Computed values

With transition-state theory on r2SCAN+rVV10, we obtain for the reaction O-H* + MoF6 → O-MoF5* + HF at a full inhibitor layer of (dimethylamino)trimethylsilane (bound by SiMe3(NMe2) + H* → SiC3H9* + C2H7N; 2.7 per nm²), less one molecule per cell, on amorphous Al2O3 with 7.2 OH per nm² (1.11 nm² cell, gas at 10 Pa) (remark: not checked against measurements; one patch of a glass that a learned potential made; the slab has a lower form; with estimated vibrations) a Arrhenius activation energy of the reaction from the adsorbed state (400 °C) of 0.66 eV, a log10 of the prefactor of the reaction from the adsorbed state in s⁻¹ (400 °C) of 13.2, a log10 of the rate constant of the reaction from the adsorbed state in s⁻¹ (400 °C) of 8.3, a log10 of the reverse rate constant in s⁻¹ (400 °C) of 5.2 and a log10 of the reaction probability per collision (400 °C) of -2.1.
Calculations on the reaction [C5H13O2Si]* + HfCp(NMe2)3 → NMe2* + [C5H13O2Si]Hf(C5H5)(NMe2)2* (HfCp(NMe2)3 = (cyclopentadienyl)tris(dimethylamido)hafnium) at a full inhibitor layer of trimethoxy(propyl)silane (bound by Si(nPr)(OMe)3 + H* → SiC5H13O2* + CH4O; 2.5 per nm²) on a-HfO2 with a surface OH coverage of 6.7 per nm² (at a gas pressure of 10 Pa, in a 1.19 nm² simulation cell) with transition-state theory on rev-vdW-DF2//r2SCAN+rVV10 (remark: not checked against measurements; from a constrained structure, not a true saddle; one patch of a glass that a learned potential made; with estimated vibrations) yield a Arrhenius activation energy of the reaction from the adsorbed state (250 °C) of 3.25 eV, a log10 of the rate constant of the reaction from the adsorbed state in s⁻¹ (250 °C) of -23.2 and a log10 of the reaction probability per collision (250 °C) of -37.5.